HfSiO4 (space group #141), antisite Si on the Hf sublattice, charge state 0 / DFT-r2SCAN / Si Bader charge (one atom, 0.0 Å from the defect center): 3.19 e / q_Bader(O) averaged over 4 atoms 1.8 Å from the defect center: -1.58 e / O Bader charge (one atom, 1.9 Å from the defect center): -1.55 e / O Bader charge (one atom, 2.4 Å from the defect center): -1.48 e / Si Bader charge (one atom, 2.6 Å from the defect center): 3.18 e / q_Bader(O) averaged over 2 atoms 3.0 Å from the defect center: -1.47 e
α-quartz SiO2, complex formed by an O vacancy and a F substitutional on O, charge +1, atom: Si with 2 O at 1.59 to 1.60 Å, 1 F at 1.83 Å and 1 Si at 2.43 Å, 1.1 Å from the defect / DFT-r2SCAN / Si Bader charge q (ground state): 2.06 e / Δq_Bader(Si) relative to the pristine bulk: -1.17 e
pristine Mo(110), Si atom (bonded to 3 Cl and Si; one of 2 alike) of intact adsorbed Si2Cl6, at a coverage of 0.89/nm² / r2SCAN on r2SCAN+rVV10 geometries (remark: at best metastable, as a reacted form is lower) / ground-state q_Bader(Si): 2.08 e / q_Bader(Si) with the core hole (hole charge included): 0.92 e / gain in QTAIM electron population of the adsorbate due to the core hole (exaggerates the charge transfer): 1.06
4H-SiC (space group #186), complex formed by a C vacancy and a N substitutional on C, 4H polytype, charge -1, on the C site with 4 Si at 1.89 Å and the C site with 4 Si at 1.88 to 1.90 Å, atom: Si with 2 C at 2.15 to 2.16 Å, 3 Si at 2.32 to 2.42 Å and 1 N at 2.67 Å, 1.1 Å from the defect / DFT-r2SCAN / Si Bader charge q (ground state): 1.44 e / Δq_Bader(Si) relative to the pristine bulk: -1.29 e
bare Si(100), with buckled dimers (p(2×2)), Si atom (bonded to 3 H and N; one of 3 alike) of intact adsorbed trisilylamine, coverage 0.85 per nm² / r2SCAN on r2SCAN+rVV10 geometries (remark: at best metastable, as a reacted form is lower) / ground-state q_Bader(Si): 2.68 e / q_Bader(Si) with the core hole (hole charge included): 1.94 e / gain in QTAIM electron population of the adsorbate due to the core hole (exaggerates the charge transfer): 0.30
diamond-cubic Ge (space group Fd-3m), Si on Ge's site next to interstitial F, at the measured lattice, charge -1, atom: Si with 1 F at 1.79 Å and 4 Ge at 2.41 to 2.54 Å, part of the defect / DFT-r2SCAN / Si Bader charge q (ground state): 0.97 e
hydroxylated (0001) surface of α-Al2O3 with a bridging OH density of 15.3 nm⁻², Si atom (in Cl5Si2; bonded to 3 Cl and Si) of the adsorbed product of the step O-H* + Si2Cl6 → O-Si(SiCl3)Cl2* + HCl (SiCl3 = trichlorosilyl), at a coverage of 0.73/nm² / r2SCAN on r2SCAN+rVV10 geometries (remark: the product may have lower forms) / ground-state q_Bader(Si): 1.80 e / q_Bader(Si) with the core hole (hole charge included): 1.33 e / gain in QTAIM electron population of the adsorbate due to the core hole (exaggerates the charge transfer): 0.15
beta-Si3N4 (space group #176), O substitutional on N, q = +1, N site (3 × Si, 1.73 Å) / DFT-r2SCAN / q_Bader(Si) averaged over 3 atoms 1.8 Å from the defect center: 3.09 e / q_Bader(N) averaged over 9 atoms 2.8 Å from the defect center: -2.31 e / q_Bader(N) averaged over 2 atoms 2.9 Å from the defect center: -2.31 e / Si Bader charge (one atom, 3.4 Å from the defect center): 3.09 e
TiN(111), with a full layer of O in the places of the next N, and H on one O in three, Si atom (in C7H18NSi, which has no bond to the surface; bonded to N and 3 C) of reacted trimethyl(pyrrolidino)silane (turned into C7H18NSi (with H from the slab, with no bond to the surface)), coverage 1.08 per nm² / r2SCAN on r2SCAN+rVV10 geometries (remark: an idealized termination; other products may be lower; the hole is probably overscreened in this small cell; a charge-transfer final state, so the main line may lie higher) / q_Bader(Si) with the core hole (hole charge included): 1.99 e / gain in QTAIM electron population of the adsorbate due to the core hole (exaggerates the charge transfer): 0.64
InN (space group #186), Si substituting for N at the I2 intrinsic stacking fault on (0001), charge state -1 / DFT-r2SCAN / QTAIM charge of Si in the site adjacent to the fault plane: -0.55 e / distance between silicon and its closest atom, for Si on the site nearest the fault plane: 2.429 Å / silicon Bader net charge away from the fault (bulk-like site): -0.60 e / dNN(Si) far from the fault: 2.427 Å
bare Ir(111), Si atom (in C6H18N3Si; bonded to 3 N, and to Ir of the surface) of reacted SiH(NMe2)3 (split into C6H18N3Si (on Ir) and H (on Ir)), coverage 0.98 per nm² / r2SCAN on r2SCAN+rVV10 geometries (remark: other products may be lower) / ground-state q_Bader(Si): 2.65 e / q_Bader(Si) with the core hole (hole charge included): 1.98 e / gain in QTAIM electron population of the adsorbate due to the core hole (exaggerates the charge transfer): 1.28
0.25 ML O(hcp)/Ru(0001)-(2×2), Si atom (in C6H14NSi; bonded to N, and to O and 2 Ru of the surface) of reacted SiH3(NiPr2) (split into C6H14NSi (on O and Ru) and 3 × H (on Ru)), at a coverage of 0.99/nm² / r2SCAN on r2SCAN+rVV10 geometries (remark: other products may be lower) / ground-state q_Bader(Si): 2.27 e / q_Bader(Si) with the core hole (hole charge included): 1.73 e / gain in QTAIM electron population of the adsorbate due to the core hole (exaggerates the charge transfer): 1.39
pristine W(110), Si atom (in C3H9Si; bonded to 3 C, and to 3 W of the surface) of the adsorbed product of the step SiMe3(NMe2) → SiMe3* + NMe2*, at a coverage of 0.88/nm² / r2SCAN on r2SCAN+rVV10 geometries (remark: the product may have lower forms) / ground-state q_Bader(Si): 1.74 e / q_Bader(Si) with the core hole (hole charge included): 0.88 e / gain in QTAIM electron population of the adsorbate due to the core hole (exaggerates the charge transfer): 0.90
(100)-oriented Si0.5Ge0.5 in the 2×1 dimer reconstruction with one chemisorbed H at every dimer atom, surface Si atom (bonded to H, Si and Ge, and to C of the adsorbate; level with the adsorbate-free surface's top heavy atom) beside reacted GaMe3 (split into C2H6Ga (on Ge) and CH3 (on Si)), at a coverage of 0.82/nm² / r2SCAN on r2SCAN+rVV10 geometries (remark: one random arrangement of the alloy; other products may be lower) / ground-state q_Bader(Si): 1.47 e / q_Bader(Si) with the core hole (hole charge included): 0.30 e
m-HfO2, complex formed by a Si substitutional on Hf and a C substitutional on O, charge -2, on the O site with 4 Hf at 2.14 to 2.25 Å, atom: Si with 3 O at 1.67 to 1.80 Å and 1 C at 1.84 Å, part of the defect / DFT-r2SCAN / Si Bader charge q (ground state): 2.95 e
clean NiSi(010) slab (Miller indices referred to the Pnma cell with b shortest), surface Si atom (bonded to 4 Ni and Si, and to Si of the adsorbate; 0.2 Å above the adsorbate-free surface's top heavy atom; one of 2 alike) beside reacted SiCl2 (split into ClSi (on Ni and Si) and Cl (on Si)), at a coverage of 0.89/nm² / r2SCAN on r2SCAN+rVV10 geometries (remark: the thin slab distorts; the surface is metastable, as it has a lower form; other products may be lower) / ground-state q_Bader(Si): 0.21 e / q_Bader(Si) with the core hole (hole charge included): -0.65 e
amorphous Si2N2O with 1.7 NH2, 3.4 OH and 3.4 NH per nm², surface Si atom (bonded to 3 O and N; 1.8 Å below the surface's top heavy atom) / r2SCAN on r2SCAN+rVV10 geometries (remark: one small patch, and a learned potential made the glass; the surface is metastable, as it has a lower form) / ground-state q_Bader(Si): 3.18 e / q_Bader(Si) with the core hole (hole charge included): 3.36 e
bare C54-TiSi2(001), Si atom (bonded to 2 H and 2 Cl, and to Ti and 2 Si of the surface) of intact adsorbed SiH2Cl2, coverage 0.64 per nm² / r2SCAN on r2SCAN+rVV10 geometries (remark: the thin slab distorts; the surface is metastable, as it has a lower form; at best metastable, as a reacted form is lower) / ground-state q_Bader(Si): 1.90 e / q_Bader(Si) with the core hole (hole charge included): 0.93 e / gain in QTAIM electron population of the adsorbate due to the core hole (exaggerates the charge transfer): 1.05
pristine Cu(111), Si atom (in C2H6ClSi; bonded to 2 C and Cl, and to 3 Cu of the surface) of reacted SiMe2Cl2 (split into C2H6ClSi (on Cu) and Cl (on Cu)), at a coverage of 1.14/nm² / r2SCAN on r2SCAN+rVV10 geometries (remark: other products may be lower) / ground-state q_Bader(Si): 1.95 e / q_Bader(Si) with the core hole (hole charge included): 1.15 e / gain in QTAIM electron population of the adsorbate due to the core hole (exaggerates the charge transfer): 0.91
substitutional Si on the Ti site in amorphous Ti38B25N37, averaged over sites / DFT-r2SCAN (remark: a learned potential made the glass) / Bader charge on the Si atom: 2.38 e / Bader volume of Si: 6.2 Å³ / magnetic moment of Si: 0.0 μ_B / separation of the silicon atom from its closest neighbor: 1.79 Å
bare RuAl(110), Si atom (in SiH; bonded to H, and to 2 Ru of the surface) of reacted SiH3 (split into SiH (on Ru) and 2 × H (on Ru)), coverage 1.00 per nm² / r2SCAN on r2SCAN+rVV10 geometries (remark: other products may be lower) / ground-state q_Bader(Si): 1.13 e / q_Bader(Si) with the core hole (hole charge included): -0.03 e / gain in QTAIM electron population of the adsorbate due to the core hole (exaggerates the charge transfer): 1.81
pristine Pt(111), Si atom (in C3H9Si; bonded to 3 C, and to Pt of the surface) of reacted SiMe3Cl (split into C3H9Si (on Pt) and Cl (on Pt)), at a coverage of 0.94/nm² / r2SCAN on r2SCAN+rVV10 geometries (remark: other products may be lower) / ground-state q_Bader(Si): 2.65 e / q_Bader(Si) with the core hole (hole charge included): 1.55 e / gain in QTAIM electron population of the adsorbate due to the core hole (exaggerates the charge transfer): 1.03
bare CoSi2(111), ending in a Si-Co-Si trilayer, Si atom (in C8H21N2Si; bonded to H and 2 N, and to Co of the surface) of reacted SiH2(NHtBu)2 (split into C8H21N2Si (on Co and Si) and H (on Co and Si)), coverage 0.91 per nm² / r2SCAN on r2SCAN+rVV10 geometries (remark: other products may be lower) / ground-state q_Bader(Si): 2.19 e / q_Bader(Si) with the core hole (hole charge included): 1.57 e / gain in QTAIM electron population of the adsorbate due to the core hole (exaggerates the charge transfer): 0.96
ordered Hf0.5Zr0.5O2 (space group #7), complex formed by a H interstitial defect and a Si substitutional on Hf, polar orthorhombic phase, Hf and Zr in alternate (001) planes, charge -1, atom: Si with 1 H at 1.40 Å and 3 O at 1.64 to 1.66 Å, part of the defect / DFT-r2SCAN / Si Bader charge q (ground state): 3.02 e